First-principles data

| compound | space group | functional | result |
|---|---|---|---|
| tetragonal Mg$_2$Pd$_5$Bi | No. 139 | DFT (r2SCAN) | Pd 4d contribution to N(E$_F$) in states per eV per Pd atom 0.23; Bi 6s contribution to N(E$_F$) in states per eV per Bi atom 0.092; Bi 6p contribution to N(E$_F$) in states per eV per Bi atom 0.60 |
| Y5Ru2Ga | I4/mcm | DFT (r2SCAN) | enthalpy of formation -0.41 eV per atom |